PBEsol run on BaLiAgGeSe4 in I-4, #82 (remark: doubtful) finished: mean electronic relative permittivity = 7.196, long-wavelength refractive index (mean over directions) = 2.683
PBEsol run on InGaCdO4 in R3m, #160, on the lattice of InGaZnO4 (remark: doubtful) finished: mean electronic relative permittivity = 4.718, long-wavelength refractive index (mean over directions) = 2.172
r²SCAN+D3(BJ)-ATM run on NaBiS2 in R-3m, at 4.5 GPa finished: mean electronic relative permittivity = 7.892
PBE run on layered hexagonal AlN finished: mean electronic relative permittivity = 4.664; vs expt.: AlN (P63mc): electronic permittivity 4.6